Computed values

VMo3S2Se6 (P3m1, trigonal); HSE06+D3(BJ); computed band-gap energy: 0.32 eV
Co-Ni-Cu-Sn compound CoNi3Cu2Sn2 (Fmmm, orthorhombic); r2SCAN+SOC; average volume per atom: 12.9 Å^3/atom